Computed values

Ir-on-Ir(111) thermal ALD recipe with the pulse order Ir(C5H4C2H5)(CO)2 → (CH3)2NNH2, doses: 10 Pa for 2 s then 100 Pa for 10 s, with 5 s purges by a mean-field microkinetic model on RPBE//rev-vdW-DF2 (worse than guessing on published processes) (remark: this model missed its lab check; the precursor already loosens a ligand as it lands; the model has no sink for the precursor's carbon, so any that stays limits growth; no growth of Ir, with solid C favoured; that may be false, as this functional puts deposition too far uphill) -> net Ir gain per ALD cycle at a substrate temperature of 100 °C 0.00 atoms/nm², net Ir gain per ALD cycle at a substrate temperature of 200 °C 0.00 atoms/nm², net Ir gain per ALD cycle at a substrate temperature of 300 °C 0.14 atoms/nm²